DFT results

Formula	Symmetry	Method	Remark	ΔE$_{mix}$ vs. Pm$\bar{3}$m Ni$_3$Al and Pm$\bar{3}$m Pt$_3$Al [meV per atom]
NiPt$_5$Al$_2$	I4/mmm	EAM (force field)	doubtful: the cell and its end members may not have kept one structure	-41.48